Computed values

When BaSrH3NO6 (space group P-6, hexagonal) is calculated with PBE+D3(BJ), the E_f is -1.6 eV/atom.

When a two-dimensional (2D) nanosheet of Ga8Se5Te2S is calculated with PBEsol+D3(BJ) (remark: doubtful: it includes the strain energy of another functional's geometry), the mixing enthalpy ΔH_mix with respect to Ga8Se5S3 and Ga8Se5Te3 in the same 2D structure is 3.782 meV per atom.

When the (11-20) surface of beta-NaS (space group P63/mmc) (6.7 Å film) is calculated with PET-MAD-S 1.6 (machine-learned potential), the specific surface energy is 0.5 J/m².

We ran DFT-PBEsol on a neutral Ge vacancy (site 2 of 7) in SnGe7Si4 (space group P3m1) (36-atom cell) and found that its mean outward relaxation of the nearest neighbours around the defect is -0.450 Å and its maximum host-atom displacement Δr_max is 0.509 Å.

When InTe (space group P6_3/mmc, hexagonal) is calculated with DFT-PBE (remark: doubtful), the ⟨v_F⟩ is 6.967 10⁵ m/s.

We ran PBE+D3(BJ) on a two-dimensional (2D) nanosheet of ordered GaSe0.5S0.5 (space group R3m, rhombohedral) (3-layer-thick film) (remark: doubtful) and found that its IP is 5.1 eV.

We ran DFT-PBEsol on AgCuAl2 (space group P4mm, tetragonal) and found that its computed energy band gap is 0.0 eV.

We ran DFT-PBEsol on a (001)-oriented surface of GeSb (space group Fm-3m, cubic) (11.4 Å slab) and found that its average nearest-neighbour interatomic distance is 2.739 Å, its film thickness t from the outermost nuclear positions is 9.480 Å and its minimum distance between any two atoms is 2.738 Å.